{"formula": "free-standing (011) slab of antipolar orthorhombic (Pbca) ZrO2 with 8 cation layers", "case": "Miller indices referred to a 10.1 × 5.3 × 5.1 Å cell, 3 H2O adsorbed per 74 Å² surface cell on each side", "xc": "PBEsol on r2SCAN+rVV10 geometries", "remark": "the same calculation in r2SCAN+rVV10 missed its lab check", "surface energy σ (mean of both faces, relative to the crystal and free H2O at 0 K) [J/m²]": 0.5, "ΔE_ads per H2O vs. the bare slab (exothermic if negative) [eV]": -1.749}
{"formula": "free-standing (100) slab of polar orthorhombic (Pca21) Hf0.5Zr0.5O2 with 6 cation layers", "case": "P ∥ c, alternating Hf/Zr planes, 4 H2O(ads)/26 Å² on each face", "xc": "HSE06 on r2SCAN+rVV10 geometries", "remark": "the same calculation in r2SCAN+rVV10 missed its lab check", "surface energy σ (mean of both faces, relative to the crystal and free H2O at 0 K) [J/m²]": -0.7, "ΔE_ads per H2O vs. the bare slab (exothermic if negative) [eV]": -0.861}
{"formula": "free-standing (010) slab of polar orthorhombic (Pca21) HfO2 with 6 cation layers", "case": "26 Å² surface cell with 1 O chemisorbed on each side in a peroxide configuration, polar along [001]", "xc": "PBEsol on r2SCAN+rVV10 geometries", "remark": "not checked against measurements", "surface energy σ (mean of both faces, relative to the crystal and free O2 at 0 K) [J/m²]": 2.0, "total energy referenced to the bulk monoclinic (P21/c) crystal and isolated O2 molecules at T = 0 K [meV per cation]": 596.6, "energy of the parent bulk crystal relative to the bulk monoclinic (P21/c) phase [meV per cation]": 60.0, "ΔE_rxn for bare film + O2 → surface peroxide, per O added (negative if exothermic) [eV]": 0.073, "abs(E_vac(top face) − E_vac(bottom face)) [eV]": 0.00}